Sn3RbTe4 (#65), (110) facet
functional: r2SCAN+rVV10
work function: 2.82 eV

Nb2Se (#129), (001) facet
functional: rev-vdW-DF2
work function: 4.20 eV

Nb7B4C4 (#71), (001) facet
functional: r²SCAN
work function: 3.15 eV

ZnHf3O (#63), (150) facet
functional: r²SCAN
work function: 3.74 eV

PtLaSr (#59), (001) facet
functional: r2SCAN+rVV10
work function: 2.45 eV

Fe2LaSi2 (#139), (105) facet
functional: r²SCAN
work function: 3.30 eV

TiHf2N3 (#139), (001) facet
functional: PBEsol
work function: 2.36 eV

gamma′-Ni3Al (Pm-3m), (111) surface
functional: r²SCAN
work function: 4.84 eV

Fe6AlSn (P4/mmm), (001) surface
functional: r²SCAN
work function: 4.40 eV

GaRhTa (#62), (101) facet
functional: r²SCAN
work function: 4.49 eV

TiNbTc2 (Fm-3m), (110) surface
functional: r²SCAN
work function: 4.49 eV

L10 GaMn (#123), (100) facet
functional: r²SCAN
work function: 3.99 eV

Ti4SiN2 (#194), (10-11) facet
functional: r²SCAN
work function: 3.66 eV

Ag4Cu3 (#139), (001) facet
functional: r²SCAN
work function: 4.19 eV

YPd2Si2 (I4/mmm), (102) surface
functional: r²SCAN
work function: 3.93 eV

SnCu5La (#62), (111) facet
functional: r²SCAN
work function: 3.09 eV